First-principles data

## Pt4AuCu (P4/mmm), (110) surface, 7.8 Å film
r2SCAN+SOC results
electron work function: 5.45 eV

## PbO2 (Pnma), Ir substituting for Pb, 1 in 8
OFR2 results
density of states N(E) averaged over approximately EF ± 0.4 eV: 0.100 states/eV per atom

## Cd2SnPbP3Sb (P1)
r²SCAN results
average distance between Pb and its 4 nearest neighbours: 2.701 Å

## Sc2NbB6 (P6/mmm), Va_Sc^{×}, 27-atom cell, from the pure elements
PBEsol results
formation energy: 5.54 eV

## Hf2Mo2C3Si (P3m1)
r²SCAN results
lattice parameter a: 3.192 Å
unit cell dimension c: 22.93 Å

## Si2GeN4(010) surface (P2_1/m), 5.9 Å film
HSE06 results
calculated Eg (direct): 2.913 eV

## Zr2CuAs4 (P-4m2), Zr_Cu^{×}, 28-atom cell
HSE06 results
density of states N(E) averaged over approximately EF ± 0.4 eV: 0.255 states/eV per atom

## ordered Ba0.5Sr0.25Ca0.25 (Cm), Zr_Ca, 1 in 9
HSE06 results
remark: doubtful: a missing or small moment may come from starting with too little spin, or none
energy of substitution: 2.75 eV

## GaSe (C2/m)
HSE06+D3(BJ) results
calculated bandgap: 2.16 eV
measured: GaSe (phase not stated): band gap 2.0 eV (approximate value)

## Ag2HgSnSe2Te2 (C2), Au_Ag, 1 in 8
SCAN0 results
calculated width of the largest electronic gap close to EF: 1.044 eV
calculated occupied-unoccupied gap: 1.044 eV

## Mo2CSi (P-6m2), Nb_Mo, 1 in 18
vdW-DF3-opt2 results
density of states N(E) averaged over approximately EF ± 0.4 eV: 0.525 states/eV per atom

## La3RhAu(100) surface (Cmcm), 8.2 Å film
PBEsol results
γ_surf: 0.96 J/m^2

## PtPdSi (Pm), Cu_Pt (site 1 of 3), 1 in 12
r²SCAN results
lattice parameter a: 6.417 Å
cell parameter along the b axis: 3.535 Å
unit cell dimension c: 6.498 Å
average distance from the dopant site to its 4 nearest neighbors: 2.439 Å
relative change in mean atomic volume: -0.792 %

## antiperovskite MgCo3C (Pm-3m), Pb substituting for Mg, 1 in 8
r2SCAN+rVV10 results
remark: doubtful
density of states N(E) averaged over approximately EF ± 0.4 eV: 0.769 states/eV per atom
net μ_spin per cell: 22.18 μB

## Ta4Cr2C3 (P3m1), Nb_Ta (site 4 of 4), 1 in 16
r²SCAN results
energy of substitution: 0.17 eV

## Li2PtO3 (C2/m), Pb_Li (site 1 of 3), 1 in 12
AM05 results
remark: doubtful: it includes the strain energy of another functional's geometry
energy of substitution: 4.17 eV

## BaCuBi (P-6m2), (11-20) surface, 9.3 Å film
r2SCAN+SOC results
electron affinity χ: 2.69 eV

## Ga4Al3N7 (Cm), In substituting for Ga (site 4 of 4), 1 in 8
r²SCAN results
energy of substitution: 1.58 eV

## Ta2CrB2 (P4/mbm), Ga_B, 1 in 12
optB88-vdW results
remark: doubtful: it includes the strain energy of another functional's geometry
energy of substitution: 3.07 eV

## NbRuCoAg (Pmmm)
PBEsol results
bulk modulus B: 227 GPa

## ordered W0.5Mo0.5S1.5Se0.5 (Pmc2_1), Br_S (site 3 of 3), 1 in 12
HSE06+D3(BJ) results
calculated width of the largest electronic gap close to EF: 0.910 eV
calculated occupied-unoccupied gap: 0.000 eV

## Ba3MnSb2O6 (P-3m1), (10-10) surface, 15.0 Å film
PBEsol+DMFT results
maximum long-time d-shell magnetic moment in the paramagnetic phase: 4.672 μB
maximum short-time (τ = 0) d-shell moment: 4.709 μB

## YHBrI (R3m), Va_H^{×}, 28-atom cell
r2SCAN+D3(BJ) results
mean outward relaxation of the nearest neighbours around the defect: 0.067 Å
greatest distance moved by any host atom: 0.068 Å

## RbK2BiI6 (R3), Sn_Bi, 1 in 4
LDA results
net μ_spin per cell: 0.959 μB
maximum atom-resolved spin moment: 0.193 μB